Simulation summary

Calculations on Sr2SnSe4 (P21/m) with r²SCAN+rVV10 yield an enthalpy of formation of -1.50 eV per atom.
Calculations on Tl2WF7 (Cc) with r²SCAN+U yield an enthalpy of formation of -2.51 eV per atom.
With r²SCAN+rVV10, we obtain for BaLa2In2Se7 (Pbam) an enthalpy of formation of -1.72 eV per atom.
Calculations on CuMg31O32 (P4/mmm) with r²SCAN+U yield an enthalpy of formation of -2.97 eV per atom.